Simulation summary

According to r2SCAN+rVV10, CuMoS2 (P-1) has a formation energy per atom of -0.65 eV/atom.
According to DFT-r2SCAN, Ti6Fe4GeC6As (Pmm2) has a density of 6.05 g/cm3, an energy above the convex hull of competing phases of 92 meV/atom, an atomization energy per atom of 6.10 eV/atom and a D(E_F) of 0.26 per eV per atom.
At the r2SCAN+U+rVV10 level, V2WO7 (P-1) shows a formation energy per atom of -2.31 eV/atom.
According to r2SCAN+rVV10, IrSbTe (Pmn21) (treated as non-magnetic) has a formation energy per atom of -0.47 eV/atom.
At the r2SCAN+rVV10 level, SiTe2Se2 (R-3m) shows a density of 5.43 g/cm3, an energy above the convex hull of competing phases of 165 meV/atom, an atomization energy per atom of 3.18 eV/atom and a D(E_F) of 0.33 per eV per atom.
According to DFT-r2SCAN, Ni2BeSi2 (P-3m1) has a magnetic moment of 0.00 μB per atom.
At the r2SCAN+rVV10 level, ZnBe2Te3 (Cmc21) shows a calculated direct band gap of 2.62 eV.
At the r2SCAN+U level, MnPoO3 (Pnma) shows a density of 7.90 g/cm3 and an energy above the convex hull of competing phases of 36 meV/atom.